Calculated properties

HfSn4Se10 (space group P-3m1), +1% biaxial strain in the (0001) plane, other dimensions held by r2SCAN+D3(BJ) => nearest-neighbor distance averaged over all atoms 2.712 Å, shortest Hf–neighbor distance in the first coordination shell 2.686 Å, first-shell Hf bond distance (max.) 2.686 Å